Calculated properties

- a-InGaZnO (In:Ga:Zn = 1:3:2), O atom (bonded to 1 In, 1 Ga and 1 Zn; 2.77 Å from the defect) at an O vacancy holding two H (charge +2; as one H on metal and a hydroxyl; the missing O was bonded to 2 Ga and 1 Zn; nearest metals Ga at 1.7 Å, Zn at 1.9 Å, Ga at 2.5 Å, Ga at 3.1 Å and In at 3.5 Å): r2SCAN meta-GGA (remark: such values missed their lab check; a learned potential made the glass) C_Q(¹⁷O) 3.71 MHz, EFG asymmetry parameter η 0.41
- surface reaction Ti(NH3)F3_ads → Ti(NH2)F3_ads + H_ads on TiN(100), N/Ti termination: harmonic transition-state theory on rev-vdW-DF2 (remark: this method missed its lab check on barriers) log10 kf(200 °C) in s⁻¹ 7.5, log10 kf(300 °C) in s⁻¹ 8.2, log10 kf(400 °C) in s⁻¹ 8.7, common logarithm of the rate constant of the back reaction in s⁻¹ per site, at 300 °C and unit coverages 2.3
- gas-phase dissociative electron attachment e⁻ + SeCl(OEt) → Se(OEt) + Cl⁻: PBE0-D3(BJ)//ωB97X-D3(BJ) (remark: not checked against measurements) 0 K thermochemical threshold energy -0.83 eV
- aqueous cleavage of the Si-F bond of Si(OSiH3)(OH)2-F (a cluster model of fluorinated SiO2) by OH⁻, associative alternative to the lowest reaction path identified, at 1 M etchant with 3 more explicit waters: LC-ωPBE-D3(BJ)/SMD//B3LYP-D4 (remark: this method missed its lab check) Δ‡G at 25 °C (greatest increase from the reactants or any preceding local minimum) 60.3 kJ/mol
- pristine RuAl (110) facet, B atom (in B2H4; bonded to 2 H and B, and to 2 Ru of the surface) of reacted B2H6 (split into B2H4 (on Ru) and 2 × H (on Ru)), surface concentration Γ = 1.00 nm⁻²: r2SCAN ΔSCF on r2SCAN+rVV10 geometries (remark: its lab check passed, but had no case like this; other products may be lower) B 1s core-level binding energy (CLBE, Fermi-level reference, aligned to one measured peak) 189.34 eV
- Ir (iridium) in Fm-3m, (111) facet, reconstruction not included: LDA on rescaled PBEsol geometries (remark: not checked against measurements) surface energy γ 2.81 J/m2
- InP in F-43m, in tension along [211], other stresses relaxed: DFT (PBEsol) true tensile stress at 15% strain 11.2 GPa, true tensile stress at 17.5% strain 12.1 GPa, true tensile stress at 20% strain 12.5 GPa, true tensile stress at 22.5% strain 12.5 GPa, true tensile stress at 25% strain 11.2 GPa
- the gas-phase reaction [InH2(OiPr)]2 → 2 InH2(OiPr): r2SCAN-D4//PBE0-D3(BJ) (remark: not checked against measurements) dissociation enthalpy (T = 298 K) 212.7 kJ/mol
- non-crystalline Ta2O5 with 4.7 surface OH groups per square nanometer, full inhibitor layer of butylphosphonic acid (bound by BuPO3H2 + OH* → PC4H10O3* + H2O), 1.27 nm² surface unit cell, packing density 4.7 molecules/nm²: HSE06-D3(BJ)//r2SCAN+rVV10 (remark: r2SCAN+rVV10 missed its lab check on layers' densities and losses; one patch of a glass that a learned potential made; sensitive to the site; the slab has a lower form) mean ΔE_rxn per molecule -1.33 eV, ΔE for re-adding the most weakly bound molecule to the layer -1.08 eV
- reaction 3 RhCl(PF3)2(g) + 11/2 SiH3N(CH3)2(g) → Rh3Si4(s) + 6 PF3(g) + 11/2 CH3NCH2(g) + 3/2 SiCl2(g) + 11 H2(g): ωB97M-V with measured sublimation enthalpies and rev-vdW-DF2's formation energy of the solid (remark: this method missed its lab check) ΔHr at 298 K 0.21 eV
- near-interface Si dangling bond with two C and one N back-bonds at nitrided SiO2 on 4H-SiC(11-20), 0.6 Å into the 4H-SiC from interface 2, total charge 0, reaction: Si• + NH3 → Si-NH2 + H: RPBE (remark: one path at one site in one model; the bonds that change differ from those named; not checked against measurements) formation energy of the initial state from the neutral dangling bond and gas-phase NH3 0.14 eV, transition-state energy relative to the isolated neutral dangling bond and gas-phase NH3 1.88 eV, final-state energy on the reaction path, measured from the unreacted neutral dangling bond and isolated NH3 1.54 eV
- 4H-SiC in P63mc, B on C's site next to interstitial O, 4H polytype, charge +1, Cs symmetry, local vibrational mode: the highest of 4, mainly a stretch of O-B: PBEsol at r2SCAN's lattice mode frequency (harmonic) 1206 cm-1
- amorphous indium gallium oxide with an atomic In:Ga ratio of 1:1, O atom (bonded to 1 In and 2 Ga; 1.64 Å from the defect) at interstitial H (charge +1; as a hydroxyl; nearest metals Ga at 2.3 Å, Ga at 2.3 Å, Ga at 2.5 Å, Ga at 2.9 Å and In at 3.2 Å): LAK on r2SCAN geometries (remark: such values missed their lab check; a learned potential made the glass) C_Q(¹⁷O) -4.59 MHz
- Si0.5Ge0.5(100)-(2×1), with one H on each dimer atom, etch step (*Ge)2(*SiH)GeH + H2O(g) → (*Ge)2GeH(OH) + *SiH2 (H2O breaking the Ge-Si dimer bond), 1.22 nm² cell: r2SCAN+rVV10 (remark: one random arrangement of the alloy) product-state length of the new Ge-O bond 1.80 Å, product-state length of the new Si-H bond 1.48 Å
- the reaction H2* + F* → HF* + H* on Si-terminated C49-TiSi2(021) (axes a < c < b): harmonic transition-state theory on r2SCAN+rVV10//rev-vdW-DF2 (remark: the same calculation in rev-vdW-DF2 missed its lab check on barriers) log10 of the forward rate constant in s⁻¹ at 200 °C, per site at unit coverages -3.6, log10 of the forward rate constant in s⁻¹ at 300 °C, per site at unit coverages -1.4, log10 of the forward rate constant in s⁻¹ at 400 °C, per site at unit coverages 0.1, common logarithm of the rate constant of the back reaction in s⁻¹ per site, at 300 °C and unit coverages 7.7
- exchange reaction Al(CH3)2Cl(g) + Zn(C2H5)2(g) → Al(C2H5)(CH3)2(g) + Zn(C2H5)Cl(g): ωB97X-D3(BJ) d(Al–C) of the new bond in the first product 1.96 Å, first-product Mayer bond order for the newly created Al–C bond 1.01, q_Hirshfeld(Al) in product 1 0.58 e, length of the newly formed Zn–Cl bond in the second product 2.11 Å, Zn-Cl Mayer BO (bond formed, product 2) 1.02, Hirshfeld atomic charge of Zn in the second reaction product 0.50 e
- c-indium(III) oxide, N-on-O substitution (N_O), global-minimum configuration found for each charge state: DD-r2SCAN (remark: the supercell may bias an open shell's anisotropy; not checked against measurements) min. slope of formation energy vs. (001) biaxial tensile strain across orientational variants of the defect, q = +2, EF = VBM -122 meV/%, biaxial strain coefficient of the defect formation energy ((001) plane, tensile positive), highest value over all orientations, charge state +2, Fermi energy at the valence-band edge -7 meV/%, rate of change of the formation energy with uniaxial-stress tensile strain along [110], q = +2, Fermi energy at the valence band edge, lowest value over orientations -47 meV/%, maximum strain derivative of the defect formation energy over orientations, uniaxial tension along [110], charge state +2, Fermi level at the VBM 37 meV/%
- hydrogenated amorphous silicon carbide (SiC:H) with 42% H (modelled as Si40C44H60), reaction Si-C + H2O → Si-OH + H-C of one molecule with one Si-C bond, at one 1.86 Å bond picked as typical, with the attacked Si bonded to 1 H and 3 C, and the leaving C to 4 Si at angles of 95°, 104° and 109° to the bond: PBE0-D3(BJ) on r2SCAN+rVV10 geometries (remark: not checked against measurements; the glass is a bond-switching model) initial-state energy (molecule next to the bond) referenced to the free gas and the bare glass -0.21 eV
- aqueous cleavage of the Hf-O bond of Hf(OH)3-OTi(OH)3 (a cluster model of doped or mixed HfO2) by H2O2 (keeping its O-O bond), 3 additional explicit water molecules, 1 M etchant, pathway in which the metal first binds the incoming group: ωB97M-V/SMD//B3LYP-D4 (remark: this method missed its lab check; the metal has fewer neighbors than in many solids, so may react far more easily than its film; the metal may hold too few waters; ωB97M-V's barriers on metals are below measured ones; forms with a further bridge, which can be much lower, were left out) ΔG‡ at 25 °C (maximum rise in G from the reactants or any prior on- or off-path minimum) 76.6 kJ/mol, log10 of the Eyring rate constant per bond (s⁻¹) at 25 °C and 1 M etchant -0.6
- CH2F⁺ + CH2 + 2e⁻ channel in electron ionization of gas-phase CH2FCH2, parent molecule: 2-fluoroethyl radical: r2SCAN-D4//ωB97X-D3(BJ) (remark: not checked against measurements) 0 K thermochemical threshold energy 13.32 eV
- Si-substituted polar orthorhombic ZrO2 (6.25% of cation sites) with plane-by-plane dopant filling of adjacent cation planes normal to the Pca2_1 c axis, fully relaxed Zr30Si2O64 supercell, single-domain, x_1 along the long axis and x_3 along P, with P referenced to fluorite: r2SCAN+rVV10 (remark: not checked against measurements) elastic stiffness C44 74 GPa, elastic stiffness C55 53 GPa, elastic stiffness C66 98 GPa
- clean W(110) surface, Mo(CO)6 adsorbed on a full inhibitor layer of butanal (bound by butanal → C4H7O* + ½ H2; 4.0 per nm²), 1.48 nm² supercell: transition-state theory on optB88-vdW//r2SCAN+rVV10 (remark: not checked against measurements; with estimated vibrations) log10 k_des (k_des in s⁻¹) for desorption of the intact molecule at 150 °C 11.5, log10 k_des (k_des in s⁻¹) for desorption of the intact molecule at 250 °C 12.5, log10 k_des (k_des in s⁻¹) for desorption of the intact molecule at 350 °C 13.1
- amorphous gallium zinc oxide with an atomic Ga:Zn ratio of 1:1, O atom (bonded to 4 Zn; 3.89 Å from the defect) at interstitial H (charge -1; as a hydroxyl; nearest metals Ga at 2.4 Å, Ga at 2.5 Å, Zn at 2.5 Å, Ga at 2.7 Å and Ga at 2.9 Å): r2SCAN meta-GGA (remark: not checked against measurements; a learned potential made the glass; metals trap two of the electrons, and in HSE06 such forms are almost never as stable as charge +1; includes a lasting rearrangement of the glass; without the cell's charged background, about 0.2 eV higher per unit of positive charge; with the core hole its sign may differ) O 1s binding energy shift in the initial-state approximation, relative to the O mean in the pristine film -0.08 eV, defect-induced initial-state shift in the O 1s binding energy of the same atom -0.19 eV
- isolated neutral Mg–Cr diatomic system, lowest state found, classical two-body scattering using the repulsive portion of V(R), COM collision energy: scalar-relativistic ωB97M-V (remark: not checked against measurements) momentum-transfer cross section at 100 eV 3.02 Å², momentum-transfer cross section at 300 eV 1.64 Å², momentum-transfer cross section at 1000 eV 0.736 Å², momentum-transfer cross section at 3000 eV 0.334 Å²
- LaNiSn2 in Cmcm, DFT-r2SCAN optimised structure, a0 < c0 < b0: PBEsol + Boltzmann transport with a constant mean free path (remark: the same calculation in r2SCAN missed its lab check) ordinary Hall effect (OHE) coefficient in a weak a-axis magnetic field at 295 K (negative for electrons) 6.81 ×10⁻¹⁰ m³/C, low-field ordinary Hall constant at 295 K for a field applied along the b direction (positive if hole-like) 1.73 ×10⁻¹⁰ m³/C, initial slope dρ_H/dB of the ordinary Hall resistivity at 295 K for B ∥ c (negative if electron-like) 0.293 ×10⁻¹⁰ m³/C, ordinary ⟨RH⟩ (295 K, B → 0, orientation average) 2.94 ×10⁻¹⁰ m³/C
- product-complex minimum on the gas-phase potential energy surface for MoF6 + Si(NH2)4 → Mo(NH2)F5 + SiF(NH2)3, singlet; second reactant: a molecular model of an amino group; surface modeled: silicon nitride: PBE0-D3(BJ)//ωB97X-D3(BJ) (remark: not checked against measurements) H − H(separated reactants) at 298 K -112.4 kJ/mol
- reaction of In(CH3)3 with N2H4 to form In(NH2NH)(CH3)2 and CH4 in the gas phase: ωB97X-D3(BJ) d(In–N) of the new bond in the first product 2.03 Å, first-product Mayer bond order for the newly created In–N bond 1.03, q_Hirshfeld(In) in product 1 0.61 e, length of the newly formed H–C bond in the second product 1.10 Å, H-C Mayer BO (bond formed, product 2) 1.00
- gaseous Ru(C11H16N)2, from the crystal with space group P21212, 2 formula units per primitive cell, hypothetical packing copied from the Fe analogue: rev-vdW-DF2 dipole moment μ 2.85 D, ⟨Ru–C⟩ 2.202 Å
- reduced-density amorphous InGaZnO4 (ρ = 5.24 g cm⁻³), O atom (bonded to 1 In, 1 Ga and 1 Zn; 2.67 Å from the defect) at interstitial H (charge -1; as H on metal; nearest metals Zn at 1.6 Å, Zn at 1.7 Å, In at 3.3 Å, Zn at 3.4 Å and Zn at 3.4 Å): r2SCAN meta-GGA (remark: not checked against measurements; a learned potential made the glass; usually not the lowest form at this charge; without the cell's charged background, about 0.2 eV higher per unit of positive charge; with the core hole its sign may differ) O 1s binding energy shift in the initial-state approximation, relative to the O mean in the pristine film 0.21 eV, defect-induced initial-state shift in the O 1s binding energy of the same atom -0.09 eV
- bare Mo(110), MoO2Br2 adsorbed on a full inhibitor layer of acetylacetone (enol) (bound by Hacac → C5H7O2* + ½ H2; 3.3 per nm²), less one molecule per cell,, 1.54 nm² cell: rev-vdW-DF2//r2SCAN+rVV10 (remark: not checked against measurements) adsorption energy of the intact molecule, negative when bound -4.04 eV
- CCC adsorbed on Ru/Si-terminated CsCl-type RuSi(110): rev-vdW-DF2 (remark: this method missed its lab check) formation energy ΔEf with respect to gaseous CH4 and H2 6.23 eV
- AlSb (aluminum antimonide) in F-43m, Te-on-Sb substitution (Te_Sb), net charge +1 per defect, number density 1 x 10^20/cm^3, scattering by free charge carriers excluded: r2SCAN + T-matrix and Boltzmann transport (remark: this method missed its lab check on dopants that give free carriers; the defect's scattering is probably a little low) LTC at room temperature with the defect modelled solely by changes in interatomic force constants 54.3 W/mK